The etch step (*N)2SiF2 + HF(g) + H2O(g) → (*N)SiF3 + *NH + H2O(g) (HF breaking the Si-N back bond, with H2O as the proton's relay; once the site has reacted with 1 HF) on β-Si3N4(10-10) with NH2 and NH coverages of 4.5 and 4.5 nm⁻² (1.32 nm² supercell) was studied in r2SCAN+rVV10 (remark: not checked against measurements), where its co-adsorption energy of both molecules before reaction (negative if bound) equals -1.55 eV, its reaction energy (from the separated reactants to the separated products) equals -1.15 eV, its reaction energy (from the separated reactants to the adsorbed products, before desorption) equals -1.76 eV and its desorption energy of the gaseous product equals 0.61 eV. Within ωB97M-V//r2SCAN+rVV10, the etch step (*O)2(*S)SiF + HF(g) + NH3(g) → (*O)(*S)SiF2 + *OH + NH3(g) (HF breaking the Si-O back bond, with NH3 as the proton's relay; S in place of one of the site's O neighbours) on hydroxylated low-cristobalite SiO2(101) with 4.9 non-geminal silanols per nm² (surface unit cell of 1.63 nm²) (remark: not checked against measurements; a proton is already shared or passed in the adsorbed state) is found to have a co-adsorption energy of both molecules before reaction (negative if bound) of -1.51 eV. Within RPBE//r2SCAN+rVV10, the etch step (*Si)2(*SiH)Si(NH2) + HF(g) + HF(g) → (*Si)2SiF(NH2) + *SiH2 + HF(g) (HF breaking the Si-Si dimer bond, with a second HF as the proton's relay) on (2×1)-reconstructed Si(100) surface with one NH2/H pair on every dimer and all NH2 on the same side of the row (1.18 nm² supercell) (remark: not checked against measurements) is found to have a co-adsorption energy of both molecules before reaction (negative if bound) of -0.94 eV, a reaction energy (from the separated reactants to the separated products) of -0.76 eV, a reaction energy (from the separated reactants to the separated products, at the best site found) of -0.83 eV, a reaction energy (from the separated reactants to the adsorbed products, before desorption) of -0.95 eV and a desorption energy of the gaseous product of 0.19 eV.